orthorhombic NaTaO₃ (Pnma, No. 62) was studied in DFT-r2SCAN, where its STH binding energy equals 0.58 eV and its depth of the hole polaron level equals 1.81 eV.
Al-doped 4H-SiC (10^18.4 cm⁻³) grown at 1850 °C with an anion share of 1 was studied in r2SCAN, where its log10 of the free hole concentration p in cm⁻³ equals 17.75, its log10 of the compensating charge density in e/cm³ equals 12.26 and its supersaturation expressed as a chemical potential difference equals -1.45 eV.
Within DFT-r2SCAN, the (100) face of LuPS (Pnma, No. 62) is found to have an E_surf of 0.44 J m⁻².
Within HSE06, with the vacuum from r2SCAN+rVV10, the (011) face of TlCl₃ (Pnnm, No. 58) is found to have an IP_HSE06 of 8.80 eV and a depth of the HSE06 conduction band minimum below the vacuum level of 6.36 eV.
Er₃Pt₄ (R3̄, No. 148) was studied in DFT-r2SCAN, where its volume per atom equals 19.7 Å3/atom.
Within DFT-r2SCAN, the (100) face of ThRhSi₃ (I4mm, No. 107) is found to have a ΔE‡_diss from H₂(g) (r²SCAN) of 0.13 eV, an energy barrier for H₂ dissociation from the molecularly adsorbed state (r²SCAN) of 0.32 eV, an ETS(H₂ dissociation, r²SCAN) of 0.13 eV, an adsorption energy of intact H₂ (r²SCAN) of -0.19 eV and a r²SCAN co-adsorption energy of adjacent H₂ fragments of -0.19 eV.
GeMe3(NMe2), 320 °C was studied in B3LYP-D3(BJ), where its reaction energy ΔE on oxide equals -0.65 eV.
The (213̄1) face of Nb₅Ga₄ (P6₃/mcm, No. 193) was studied in DFT-r2SCAN, where its E_surf equals 2.26 J m⁻².
Within r2SCAN+rVV10, CaBe2As2 (P-3m1) is found to have a volume per atom of 17.5 Å3/atom.
Ca in Al4Ga26In6N36 was studied in HSE06 multiphonon capture (equal parabolas, linear coupling) plus radiative capture, where its base-10 logarithm of the hole capture coefficient equals -5.49 cm³/s.
Within DFT-r2SCAN, the (001) face of LaIr₂Al₂ (P4/nmm, No. 129) is found to have an E_surf of 1.54 J m⁻².
Within DFT-r2SCAN, HoRuGa₃ (Pm3̄m, No. 221) is found to have a volume per atom of 17.2 Å3/atom.